[r2SCAN meta-GGA] GaN, Cd_Ga-O_N associate, charge 0 (remark: such values missed their lab check, which had only other elements): initial-state Ga 2p core-level shift (CLS) in binding energy vs. pristine bulk, mean over 3 atoms 2.5 Å from the defect centre = 0.38 eV, initial-state Ga 2p core-level shift (CLS) in binding energy vs. pristine bulk, mean over 2 atoms 4.1 Å from the defect centre = -0.18 eV
[binary-encounter-Bethe (BEB) theory on G0W0 levels//ωB97X-D3(BJ)] gaseous MnMe(CO)4, name: tetracarbonyl(methyl)manganese (remark: not checked against measurements): 70 eV total electron ionisation (EI) cross-section = 18.9 Å², 100 eV total electron ionisation (EI) cross-section = 19.3 Å², 200 eV total electron ionisation (EI) cross-section = 16.5 Å², 500 eV total electron ionisation (EI) cross-section = 10.4 Å², 1000 eV total electron ionisation (EI) cross-section = 6.49 Å²
[PBE0-D3(BJ)//ωB97X-D3(BJ)] gas-phase DEA channel La(NCO)₃ + e⁻ → La(NCO)₂ + NCO⁻ (remark: not checked against measurements): thermodynamic energy threshold E_thr at 0 K = 1.73 eV
[HSE06 on r2SCAN geometries] amorphous In-Ga oxide (In:Ga = 1:5), O atom (bonded to 1 In and 2 Ga; 3.67 Å from the defect) at interstitial H (charge +1; as a hydroxyl; nearest metals Ga at 2.3 Å, Ga at 2.5 Å, Ga at 2.6 Å, Ga at 2.7 Å and Ga at 2.9 Å) (remark: such values missed their lab check; a learned potential made the glass; the sign means little, as η is near 1): ¹⁷O QCC (C_Q) = 5.88 MHz
[r2SCAN on HSE06 geometries] OZn, Os_Zn, charge +3, spin 1/2, about Cs symmetry, nucleus: O with 4 Zn at 1.93 to 1.99 Å, 3.94 Å from the atom with the most spin, mean of 2 alike (remark: in a test radical the isotropic part was over 25% off the all-electron value): Fermi contact hyperfine coupling a_iso of ¹⁷O = -3.89 MHz, electron–nuclear dipolar coupling constant T for ¹⁷O (A∥ = A_iso + 2T) = -1.03 MHz
[LAK on r2SCAN geometries] a-In-Zn-O (cation ratio In:Zn = 5:1), In atom (bonded to 6 O at 2.07 to 2.51 Å), defect-free, quenched sample 6 (remark: such values missed their lab check, which had only other elements; a learned potential made the glass): ¹¹⁵In nuclear quadrupole coupling constant (C_Q) = -231 MHz
[HSE06-D3(BJ)//r2SCAN+rVV10] non-crystalline Si₃N₄ with areal densities of 4.3 fluorine atoms/nm² and 4.3 NH groups/nm², etch step (*N)3SiF + CH3F(g) → (*N)2SiF2 + *N(CH3) (CH3F breaking the Si-N back bond), at the Si that starts bonded to F at 1.58, N at 1.73, N at 1.77 and N at 1.80 Å, whose 1.80 Å bond breaks, 1.16 nm² cell (remark: r2SCAN+rVV10 missed its lab check on barriers; a lower path may exist; a structure isn't fully relaxed; its edge-sharing tetrahedra may be unusually reactive; one patch of a glass that a learned potential made; one site of one small amorphous model; the surface is metastable, as it has a lower form): activation energy Ea with respect to the adsorbed reactant state = 2.52 eV, E(TS) − E(separated reactants) = 2.13 eV, reverse barrier height = 3.24 eV, overall Ea (max. rise from any state to a later state) = 2.52 eV
[ωB97M-V//r2SCAN+rVV10] BF₃ on aminated monoclinic-phase HfO₂(001), 3.8 μ₂-NH₂ and 3.8 μ₂-OH per nm², coverage 0.95 per nm², intact (remark: not checked against measurements; the surface is metastable, as it has a lower form): ΔE_ads (negative means binding) = -1.71 eV